{"formula": "LiCuS", "sg": "P63/mmc", "case": "+2% biaxial strain in the (0001) plane", "xc": "GGA-PBEsol", "hole mass (harmonic mean over directions) [m_e]": 0.252}